NbTi2Si2C5 (P3m1), Sb substituting for Si (site 1 of 2), 1 in 8 by DFT (r2SCAN) => substitution energy E<sub>sub</sub> 2.79 eV
Ti<sub>3</sub>NbGe<sub>8</sub> (#21), Hf<sub>Ti</sub> (site 2 of 2), site fraction 1/6 by HSE12s => average DOS within approximately ±0.4 eV of the Fermi level 0.256 states/eV per atom
MgLaCuGa<sub>2</sub> (#119), (100) surface, t<sub>film</sub> = 4.3 Å by DFT (PBEsol) => work function φ 3.39 eV
Mn<sub>3</sub>Fe<sub>4</sub> (#107), (100) surface, t<sub>film</sub> = 4.9 Å by DFT (PBEsol) (remark: doubtful) => magnetic moment per atom 1.33 μ_B/atom
CaSn<sub>2</sub>Se<sub>3</sub> (#12), (010) surface, t<sub>film</sub> = 12.7 Å by DFT (r2SCAN) => conduction band minimum below the vacuum level 4.32 eV
Zr<sub>2</sub>TiGa<sub>2</sub> (#12), Ta<sub>Ti</sub>, site fraction 1/7 by r2SCAN+SOC (remark: doubtful: it includes the strain energy of another functional's geometry) => substitution energy E<sub>sub</sub> 0.52 eV
TiRh<sub>3</sub>In<sub>2</sub> (#123), Ta<sub>Ti</sub>, site fraction 1/4 by DFT (r2SCAN) => substitution energy E<sub>sub</sub> 0.92 eV
Rh<sub>4</sub>NiZn (#12) by r2SCAN+rVV10 => average volume per atom 13.0 Å³/atom
half-Heusler TaCoSn (F-43m) by DFT (PBEsol) => average volume per atom 17.0 Å³/atom
YAgSi (#62), (010) surface, t<sub>film</sub> = 8.3 Å by PET-MAD-S 1.6 (machine-learned potential) => E<sub>surf</sub> 1.56 J/m^2
KCl3 (P-1), (001) surface, 22.8 Å film by rSCAN => conduction band minimum below the vacuum level 4.66 eV
YCu4P2 (P42/mnm), (001) surface, 7.5 Å film by hybrid DFT (HSE06) (remark: doubtful: it includes the strain energy of another functional's geometry) => E<sub>surf</sub> 1.22 J/m^2
ScNi4Au (F-43m) by MACE-MPA-0 (machine-learned potential) => polycrystalline longitudinal elastic wave velocity v<sub>l</sub> 5.096 km/s, transverse sound velocity v<sub>t</sub> of the polycrystalline aggregate 2.727 km/s, θ<sub>D</sub> from elastic constants 382.5 K
Ba<sub>3</sub>Ga<sub>2</sub>GeSi (#15) by DFT-LDA => calculated E<sub>g</sub> 0.00 eV
Mn2FePtNiPd7 (Cm) by r2SCAN+rVV10 => average DOS within approximately ±0.4 eV of the Fermi level 0.613 states/eV per atom, near-E<sub>F</sub> spin polarization -34.31 %, maximum local spin moment 4.169 μB
NaCuBrI (#156), (11-20) surface, t<sub>film</sub> = 6.5 Å by HISS => ionization potential 6.79 eV
MgLa<sub>2</sub>Zn<sub>4</sub>Si<sub>3</sub> (#115), Ni<sub>Zn</sub> (site 3 of 3), 12.5% Ni substitution by hybrid DFT (HSE06) (remark: doubtful) => average DOS within approximately ±0.4 eV of the Fermi level 0.188 states/eV per atom
Cu3Au-type VIr<sub>3</sub> by vdW-DF => average DOS within approximately ±0.4 eV of the Fermi level 0.744 states/eV per atom
SrZn<sub>2</sub>, thin film exposing the (10-11) face, roughly 14 angstroms thick by DFT (r2SCAN) => work function φ 2.60 eV
Zr2Pd4ZnAl (P-3m1), neutral Zn vacancy, 72-atom cell by r2SCAN+D3(BJ) => average DOS within approximately ±0.4 eV of the Fermi level 0.531 states/eV per atom
Sr<sub>4</sub>Cu<sub>15</sub>AgAs<sub>8</sub> (#8) by hybrid DFT (HSE06) => average DOS within approximately ±0.4 eV of the Fermi level 0.149 states/eV per atom
Sc<sub>3</sub>Ga<sub>4</sub>AlAs<sub>8</sub> (#6) by DFT-LDA => electron effective mass 0.08 m₀
Pt5PdZn4 (P4/mmm) by DFT (PBEsol) => average volume per atom 14.1 Å³/atom
Hf<sub>2</sub>PdSi<sub>2</sub> (#71), (100) surface, t<sub>film</sub> = 7.6 Å by DFT (r2SCAN) => average DOS within approximately ±0.2 eV of the Fermi level 0.767 states/eV per atom